1. InSb2Se (C2/m, no. 12): optB86b-vdW heat of formation -0.2 eV atom⁻¹
2. CsNaSb (C2/m, no. 12): HSE06 computed smallest valence-to-conduction band separation at the same k-point 0.63 eV, computed Eg^SOC 0.21 eV
3. B2MgO6Ti (R-3, no. 148): r2SCAN computed smallest valence-to-conduction band separation at the same k-point 3.35 eV
4. Cs4BiSb3 (P21): r2SCAN density ρ 4.66 g cm⁻³